Calculations on the reaction Ru(EtCp)2 → Ru(EtCp)* + EtCp* (Ru(EtCp)2 = bis(ethylcyclopentadienyl)ruthenium) at a full inhibitor layer of butyltrihydroxysilane (bound by Si(nBu)(OH)3 → SiC4H11O3* + ½ H2; 5.4 per nm²) on clean Cu(111) (10 Pa gas pressure, 1.48 nm² cell) with transition-state theory on r2SCAN+rVV10 (remark: not checked against measurements; a surface atom is drawn up, over an unknown barrier; from a constrained structure, not a true saddle; the final products' energy is unknown; the reference layer relaxed to a lower form; with estimated vibrations) yield a log10 of the site-normalised net rate (s⁻¹) at 150 °C, parallel reactions not considered of -50.4, a log10 of the site-normalised net rate (s⁻¹) at 250 °C, parallel reactions not considered of -40.9 and a log10 of the site-normalised net rate (s⁻¹) at 350 °C, parallel reactions not considered of -34.4.